rVV10 predicts that monoclinic S5Se3Ta4 [#8] has a D_calc of 7.297 g/cm3, a mean nearest-neighbour distance of 2.528 Å, an a-axis length of 24.91 Å, a lattice constant b of 3.450 Å, a unit-cell edge length c of 5.968 Å and a β (conventional cell) of 95.78 °.